First-principles data

DFT (r2SCAN) gives Ca3MnN3 (space group C2/m) a ΔE_f of -0.70 eV atom⁻¹. DFT (r2SCAN) predicts that YScSeS (space group R3m) has a ΔE_f of -2.03 eV atom⁻¹.